Crystal & System & Theory & Remark & ΔE_sub of N relative to the most stable N state there [eV] & Energy of N in the interstitial position above its ground-state configuration there [eV] \\
\hline
N diffusion along the coincidence interface of Ru(0001) with Ti-terminated TiN(111) & matched at 16:13 surface cells, rotated by 13.9°, TiN strained by 0.3% and 0.3% & RPBE & the same calculation in r2SCAN missed its lab check; an idealized interface & 1.69 & 0.00 \\
diffusion of N along the Mo(110)–β-Si3N4(0001) coincidence boundary & 15:2 supercell match, relative rotation 19.5°, with the strain (3.6% and 1.5%) applied to Si3N4 & DFT (PBEsol) & the same calculation in r2SCAN missed its lab check; an idealized interface & 1.24 & 0.00 \\
nitrogen diffusion in the Ir lattice & - & DFT (PBEsol) & the same calculation in r2SCAN missed its lab check & 0.96 & 0.00 \\
nitrogen grain-boundary diffusion along the CSL Σ5 (210)[001] symmetric tilt boundary in face-centred cubic silver & - & DFT (r2SCAN) & this method missed its lab check & 0.26 & 0.00 \\
nitrogen diffusion in the Mo lattice & - & RPBE & the same calculation in r2SCAN missed its lab check & 0.87 & 0.00 \\